Computed values

## Na<sub>2</sub>WF<sub>6</sub> (space group No. 136)
r²SCAN+U results
minimum tungsten–fluorine bond distance d<sub>min</sub>: 1.96 Å
minimum sodium–fluorine bond distance d<sub>min</sub>: 2.25 Å